DFT results

formula & symmetry & system & method & remark & result \\
\hline
wolframite-type ScTaO$_{4}$ & P2/c & Cu replacing Sc, site fraction 1/4 & optB88-vdW & - & calculated maximum gap around the Fermi energy 2.930 eV; calculated highest occupied to lowest unoccupied eigenvalue gap 0.411 eV \\
HfZrW$_{2}$C$_{4}$ & C2/m & neutral C monovacancy (next to 1 Hf, 3 W and 2 Zr), 32-atom simulation cell & r2SCAN+SOC & - & near-Fermi-level density of states (DOS, window half-width ≈ 0.4 eV) 0.299 states/eV per atom \\
(110)-oriented ScPd surface & Cmcm & film thickness 9.4 Å & HSE06 hybrid DFT & doubtful: it includes the strain energy of another functional's geometry & surface energy σ 1.50 J/m2 \\
HfNb3CN2 & C2 & V substituting for Nb (site 3 of 3), 1 in 15 & r2SCAN meta-GGA & - & substitution energy 0.42 eV \\